crystal; system; theory; remark; lg(r/s⁻¹) per free surface site at 150 °C, starting from the gas at a pressure of 1 Torr; lg(r/s⁻¹) per free surface site at 250 °C, starting from the gas at a pressure of 1 Torr; lg(r/s⁻¹) per free surface site at 350 °C, starting from the gas at a pressure of 1 Torr; log10 of the rate constant in reciprocal seconds for surmounting the barrier from the start of the path, at 150 °C; log10 of the rate constant in reciprocal seconds for surmounting the barrier from the start of the path, at 250 °C; log10 of the rate constant in reciprocal seconds for surmounting the barrier from the start of the path, at 350 °C
unpassivated MgO(100) surface; ligand transfer O* + POCl3 → O-POCl2* + Cl*, which hands Cl to a top Mg atom (originally bonded to 5 O), 1.41 nm² cell; transition-state theory on rev-vdW-DF2//r2SCAN+rVV10; "not checked against measurements; a lower path may exist"; 2.8; 2.5; 2.2; 8.6; 9.3; 9.8